Computed values

HSE06 gives an O vacancy with added 2 H near the interface of SiO2 on the polar faces of 4H-SiC (model 3) (a-SiO2, 0.8 Å from interface 1 with the Si-terminated (0001) face of 4H-SiC) (remark: one site in one model) a net spin moment (charge state +1) of 1 μB and a largest Hirshfeld spin of one atom, on Si (charge state +1) of 0.53 μB.